| Formula | Space group | System | Method | Remark | Result |
|---|---|---|---|---|---|
| In2Al2NP3 | Amm2 | -1.5% biaxial strain in the (001) plane | r2SCAN | - | lowest optical phonon at the zone centre (negative if imaginary) 53.41 cm⁻¹ |
| TaCo3S4 | P-43m | on the lattice of VCo3S4 | PBEsol | - | lowest optical phonon at the zone centre (negative if imaginary) 107.6 cm⁻¹ |
| PbBi2ZrO6 | R3 | - | r2SCAN | - | lowest optical phonon at the zone centre (negative if imaginary) 71.38 cm⁻¹ |
| L12 Pt3In | Pm-3m | +1.6% biaxial strain in the (111) plane | PBEsol | - | lowest optical phonon at the zone centre (negative if imaginary) 93.64 cm⁻¹ |
| Na3Sr3AsSb2 | P-62m | - | PET-OMat-S (machine-learned potential) | - | lowest optical phonon at the zone centre (negative if imaginary) 79.64 cm⁻¹ |
| TaAu | P4/nmm | - | EAM (force field) | doubtful: it relaxed to a cell whose proportions differ from the given one's by over 8% | lowest optical phonon at the zone centre (negative if imaginary) 44.90 cm⁻¹ |
| CsLiMnTe2 | I-4m2 | +1.6% biaxial strain in the (001) plane | HSEsol | not the ground state | lowest optical phonon at the zone centre (negative if imaginary) 48.04 cm⁻¹ |
| Nb4Cu3 | P6/mmm | - | PET-MAD-S 1.6 (machine-learned potential) | - | lowest optical phonon at the zone centre (negative if imaginary) 108.7 cm⁻¹ |
| CaGaAlS4 | P4/nbm | on the lattice of SrGaAlS4 | PET-OMAD-S (machine-learned potential) | - | lowest optical phonon at the zone centre (negative if imaginary) 67.75 cm⁻¹ |
| Sr3GeO5 | P-43m | - | BLYP | - | lowest optical phonon at the zone centre (negative if imaginary) 104.2 cm⁻¹; mean electronic relative permittivity 3.369; long-wavelength refractive index (mean over directions) 1.836; birefringence (extraordinary less ordinary index) 0.000 |
| ordered In0.25Ga0.75Te0.5S0.5 | P3m1 | at 6 GPa | r²SCAN+D3(BJ) | - | lowest optical phonon at the zone centre (negative if imaginary) 34.12 cm⁻¹ |
| WAuNi2 | I-4m2 | - | PBEsol | - | lowest optical phonon at the zone centre (negative if imaginary) 123.5 cm⁻¹ |
| RuCu3 | I4/mmm | - | HSE06 | - | lowest optical phonon at the zone centre (negative if imaginary) 160.1 cm⁻¹ |
| NaBaAgGeSe4 | I-4 | - | PBEsol | - | lowest optical phonon at the zone centre (negative if imaginary) 31.58 cm⁻¹ |
| ordered CdSe0.2Te0.8 | R3m | -3% biaxial strain in the (0001) plane | PET-OMat-S (machine-learned potential) | - | lowest optical phonon at the zone centre (negative if imaginary) 20.34 cm⁻¹ |
| SnTe | Pnma | at 2 GPa | r²SCAN+rVV10 | - | lowest optical phonon at the zone centre (negative if imaginary) 23.03 cm⁻¹ |